DFT results

compound  case  method  remark  O 1s BE (vs. E_vac of the adsorbate-free surface, one-point calibration to experiment) [eV]  O 1s BE shift from the substrate signal [eV]
hydroxylated wurtzite ZnO(0001), with 5.6 bridging OH per nm²  surface O atom (bonded to H and 2 Zn; 0.2 Å above the adsorbate-free surface's top heavy atom; one of 2 alike) beside the adsorbed product of the step O-H* + AlMe2(OiPr) → O-AlMe(OiPr)* + CH4, coverage 0.92 per nm²  PBEsol ΔSCF on r2SCAN+rVV10 geometries  its lab check passed, but had no case like this; the slab has an unscreened polarization field; the slab's own field lowers the top's lines by roughly 0.2 eV against the substrate's; the product may have lower forms  534.32  0.80
hydroxylated monoclinic HfO2 (-111) facet with 2.3 terminal OH and 2.3 μ-OH groups per nm²  surface O atom (bonded to 2 H and Hf; 0.2 Å above the adsorbate-free surface's top heavy atom) beside intact adsorbed TiI4, adsorbate coverage of 0.76 per nm²  HSE06 ΔSCF on r2SCAN+rVV10 geometries  its lab check passed, but had no case like this; a bond of the surface opens  539.26  4.06
clean α-Al2O3(1-102)  O atom (bonded to H and C, and to Al of the surface; donating 2 H bonds to O) of intact adsorbed acetylacetone (enol), adsorbate coverage of 0.82 per nm²  HSE06 ΔSCF on r2SCAN+rVV10 geometries  at best metastable, as a reacted form is lower  539.98  4.07
α-cristobalite SiO2 (101) with silanol number αOH = 4.9 nm⁻² (single silanols)  surface O atom (bonded to Si, and to In of the adsorbate; accepting an H bond from O; 0.4 Å below the adsorbate-free surface's top heavy atom) beside the adsorbed product of the step O-InMe2* + NH3 → O-InMe(NH2)* + CH4 (earlier: InMe3 binds at O-H and loses Me as CH4), adsorbate coverage of 0.61 per nm²  PBEsol ΔSCF on r2SCAN+rVV10 geometries  its lab check passed, but had no case like this; the product may have lower forms  536.62  -1.33